DFT results

Calculations on the (1 0 0) surface of La2PtPd2 intermetallic (space group Immm) (12.4 Å thick) with r²SCAN+SOC (remark: doubtful) yield a density of states within about 0.2 eV of the Fermi level of 0.541 states/eV per atom. Calculations on the (110) surface of C54 TiSi2 (space group Fddd) (4.1 Å film) with rMS-RPBEl yield a density of states within about 0.2 eV of the Fermi level of 0.385 states/eV per atom.